rhombohedral RbCrF<sub>6</sub> [R-3] by PBEsol+DMFT -> maximum long-time d-shell magnetic moment in the paramagnetic phase 0.999 μB, maximum instantaneous local moment of a d shell 1.664 μB
rhombohedral AgAuSn [R-3m] by PBEsol -> average volume per atom 21.0 Å3/atom
tetragonal ordered Sc<sub>0.5</sub>Al<sub>0.5</sub>N [I4<sub>1</sub>/amd], at 8 GPa by TM -> average volume per atom 9.7 Å3/atom
trigonal MnPt<sub>3</sub>Ga<sub>2</sub> [P-3m1] by SevenNet-0 (machine-learned potential) (remark: not the ground state) -> min. optical phonon freq. at Γ (imag. as negative) 30.57 cm^-1